First-principles data

| compound | space group | system | functional | ΔHf [eV/atom] |
|---|---|---|---|---|
| Y2Sc5N7 | C2/m | - | DFT (PBEsol) | -1.95 |
| monoclinic InSb5Te9 | Cm, monoclinic | two-dimensional crystal, 1-layer slab | r²SCAN+D3(BJ) | -0.11 |
| Cs3RbBi4H4 | P1 | - | r2SCAN meta-GGA | -0.25 |
| Hf5NbRu4 | P4/mmm | - | r2SCAN meta-GGA | -0.67 |
| Sr2Pt2InSn3 | Cm | - | r2SCAN meta-GGA | -0.79 |
| tetragonal In2PBi | I-42d, tetragonal | - | r²SCAN+SOC | -0.18 |
| orthorhombic Sc2CuSe | Cmcm, orthorhombic | - | r2SCAN meta-GGA | -1.05 |
| tetragonal Pt8Si | I4/mmm, tetragonal | - | PET-MAD-S 1.6 (machine-learned potential) | -0.14 |